Simulation summary

trigonal W2NbCrN4 (P3m1, No. 156), (0001) plane strained biaxially by +1% by r2SCAN meta-GGA (remark: doubtful) → strain energy Es 4.539 meV per atom
Au2Cu2In (P3m1) by WC → density of electronic states g(E) within roughly 0.2 eV on either side of the Fermi level 0.292 states/eV per atom